Crystal  Symmetry  Theory  Lattice energy [kJ/mol]  Lattice energy without dispersion correction [kJ/mol]
P4Se3  Pnma, No. 62  r²SCAN+D3  105.8  32.9